Simulation summary

When Mn<sub>Sn</sub> in rutile O<sub>2</sub>Sn [P4<sub>2</sub>/mnm] (charge state 0, 3 unpaired spins, defect concentration 1e20 cm⁻³) is calculated with HSE06 (partly with r²SCAN force constants) + T-matrix and Boltzmann transport (remark: the same calculation in r2SCAN missed its lab check; leaves out scattering by the defect's spin or reorientation), the mean phonon-defect scattering rate from the mass change alone (1.5 THz) is 0.22 ns⁻¹, the mean phonon-defect scattering rate from the mass change alone (2 THz) is 0.72 ns⁻¹, the mean phonon-defect scattering rate from the mass change alone (3 THz) is 4.5 ns⁻¹, the mean phonon-defect scattering rate from the mass change alone (4 THz) is 21 ns⁻¹, the mean phonon-defect scattering rate from the mass change alone (6 THz) is 43 ns⁻¹ and the mean phonon-defect scattering rate from the mass change alone (8 THz) is 31 ns⁻¹.
When Ca<sub>C</sub> in 4H-CSi (4H structure, Ca displaced from the hexagonal carbon site on relaxation, defect charge +2, 1×10²⁰ defects per cm³, excluding scattering by free carriers) is calculated with r²SCAN + T-matrix and Boltzmann transport (remark: this method missed its lab check on dopants that give free carriers; rough, as its electronic state depends on the k-points), the mean phonon-defect scattering rate from the mass change alone (2 THz) is 0.075 ns⁻¹, the mean phonon-defect scattering rate from the mass change alone (3 THz) is 0.42 ns⁻¹, the mean phonon-defect scattering rate from the mass change alone (4 THz) is 1.5 ns⁻¹, the mean phonon-defect scattering rate from the mass change alone (6 THz) is 13 ns⁻¹, the mean phonon-defect scattering rate from the mass change alone (8 THz) is 70 ns⁻¹ and the mean phonon-defect scattering rate from the mass change alone (12 THz) is 29 ns⁻¹.
We ran r²SCAN + T-matrix and Boltzmann transport on Si<sub>O</sub> in monoclinic Ga<sub>2</sub>O<sub>3</sub> (threefold-coordinated O site with two tetrahedral Ga neighbors, neutral charge state, Si relaxed off-center, defect concentration 1×10²⁰ cm⁻³) (remark: this method missed its lab check) and found that its mean phonon-defect scattering rate from the mass change alone (1.5 THz) is 0.011 ns⁻¹, its mean phonon-defect scattering rate from the mass change alone (2 THz) is 0.042 ns⁻¹, its mean phonon-defect scattering rate from the mass change alone (3 THz) is 0.22 ns⁻¹, its mean phonon-defect scattering rate from the mass change alone (4 THz) is 0.85 ns⁻¹ and its mean phonon-defect scattering rate from the mass change alone (6 THz) is 15 ns⁻¹.
We ran r²SCAN + T-matrix and Boltzmann transport on Be<sub>Ga</sub> in GaInO<sub>4</sub>Zn [R3m] (ordered approximant, net defect charge -1 e, 1×10²⁶ defects/m³, e-ph scattering omitted) (remark: this method missed its lab check on dopants that give free carriers; the real, disordered material conducts heat much less well) and found that its mean phonon-defect scattering rate from the mass change alone (1.5 THz) is 0.36 ns⁻¹ and its mean phonon-defect scattering rate from the mass change alone (4 THz) is 3.7 ns⁻¹.